Calculated properties

When dissolved Sn in Ta2N (space group P-31m) (rich limits set by the pure elements or spontaneous vacancies, ignoring other compounds) is calculated with RPBE on r2SCAN geometries (remark: the same calculation in r2SCAN missed its lab check; this route is in doubt), the activation energy for Ta-vacancy-mediated diffusion at equilibrium under Ta-rich conditions, referenced to the most stable site is 5.43 eV and the equilibrium activation energy for diffusion by the Ta vacancy mechanism, relative to its most stable site (N-rich limit) is 4.26 eV.
When dissolved Al in TaC (space group Fm-3m) (rich limits set by the pure elements or spontaneous vacancies, ignoring other compounds) is calculated with r²SCAN (remark: this method missed its lab check), the activation energy for Ta-vacancy-mediated diffusion at equilibrium under Ta-rich conditions, referenced to the most stable site is 7.69 eV, the equilibrium activation energy for diffusion by the C vacancy mechanism, relative to its most stable site (Ta-rich limit) is 6.78 eV, the equilibrium activation energy for diffusion by the Ta vacancy mechanism, relative to its most stable site (C-rich limit) is 7.06 eV and the activation energy for C-vacancy-mediated diffusion at equilibrium under C-rich conditions, referenced to the most stable site is 8.67 eV.